Computed values

## Cu (Fm-3m), cleavage through a sheet of Ca on Cu sites in the (100) plane, 3.92 Ca per nm² or 1 per 4 primitive cells of the plane, neutral cell, cut between atomic planes 1.79 Å apart
DFT-r2SCAN results
remark: this method missed its lab check
relaxed ΔW_sep per Ca atom (bulk-to-surface E_seg, negative if embrittling): -2.68 eV
relative change in relaxed work of separation with respect to the pure crystal: -48.4 %